Simulation summary

ScHf<sub>2</sub>Rh<sub>4</sub>Zn in #166 was studied in MACE-MPA-0 (machine-learned potential) (remark: doubtful: the cell is unstable against strain in DFT), where its bulk modulus equals 168 GPa. Within PBEsol+DMFT, SrLaNiO<sub>4</sub>(100) surface in #107 (film thickness 9.5 Å) is found to have a computed E<sub>g</sub> of 0.00 eV. A sheet of GeSSe in #14 (1 layer thick) was studied in HSE06+D3, where its IP equals 6.71 eV. Ti<sub>7</sub>Rh(100) surface in #71 (film thickness 7.7 Å) was studied in r2SCAN meta-GGA, where its mean nearest-neighbour (NN) spacing equals 2.635 Å, its slab thickness d between the centres of the outermost atoms equals 6.040 Å and its shortest interatomic distance equals 2.449 Å. Within HSE06 hybrid DFT, MnCu5Ge2 in Amm2 (remark: not the ground state) is found to have a total magnetic moment per atom of 0.55 μ_B/atom. Neutral Vac<sub>Sr</sub> in SrAg<sub>2</sub>SeTe in #156 (cell size N<sub>atoms</sub> = 30) was studied in r2SCAN meta-GGA (remark: doubtful), where its net spin magnetic moment per cell equals 0.324 μ_B and its maximum site-projected spin moment equals 0.047 μ_B. ordered Ga<sub>0.5</sub>Al<sub>0.5</sub>Sb(100) surface in #29 (film thickness 15.0 Å) was studied in DFT (PBEsol), where its electron affinity (EA) equals 4.29 eV. Within r2SCAN+SOC, LaScP in #139 is found to have a DOS within ~0.4 eV of E<sub>F</sub> of 1.112 states/eV per atom.